With CAM-B3LYP, we obtain for CsK2BiF6 (R3) (at 1.5 GPa) a calculated minimum direct band gap of 9.213 eV.

Calculations on germanium disulfide (Pnnm) with WC yield a calculated minimum direct band gap of 0.591 eV.

Calculations on ordered AlAs<sub>0.25</sub>Sb<sub>0.75</sub> (P-4m2) (under uniaxial strain of -2% in the [100] direction) with TPSS yield a calculated minimum direct band gap of 0.893 eV.

With HSE06 hybrid DFT, we obtain for InAlN2 (R-3m) (+1.2% biaxial strain in the (0001) plane) a calculated minimum direct band gap of 3.373 eV. As measured, Al0.5In0.5N (alloy, wurtzite, P63mc) has an optical gap of 2.56 eV (film, sputtered on sapphire, degenerate n-type 10^20-10^21 cm-3, Burstein-Moss shifted).